## CaLaPt2In4 in Amm2, orthorhombic
r2SCAN results
minimum Pt–In interatomic distance: 2.76 Å
minimum Ca–Pt interatomic distance: 3.00 Å
minimum La–Pt interatomic distance: 3.00 Å